formula & symmetry & theory & remark & piezoelectric strain coefficient d14 [pC/N] & piezoelectric strain coefficient d15 [pC/N] & piezoelectric strain coefficient d31 [pC/N] & piezoelectric strain coefficient d36 [pC/N] \\
\hline
ordered AgGa0.5Al0.5Te2 & I-4 & r2SCAN+rVV10 and r2SCAN & signs depend on the cell's orientation & 4.6 & 0.6 & 0.3 & -1.0 \\